An O atom (bonded to 2 Ga and 1 Zn; 3.40 Å from the defect) at interstitial H (charge -1; as a hydroxyl; nearest metals Ga at 2.3 Å, Zn at 2.4 Å, Zn at 2.6 Å, Zn at 2.7 Å and Zn at 3.0 Å) in amorphous Ga-Zn-O with Ga:Zn = 1:2 was studied in r2SCAN meta-GGA (remark: not checked against measurements; a learned potential made the glass; metals trap two of the electrons, and in HSE06 such forms are almost never as stable as charge +1; includes a lasting rearrangement of the glass; without the cell's charged background, about 0.2 eV higher per unit of positive charge; with the core hole its sign may differ), where its initial-state ΔBE(O 1s) vs. the O mean in the defect-free film equals 0.03 eV and its defect-induced initial-state shift in the O 1s binding energy of the same atom equals 0.14 eV.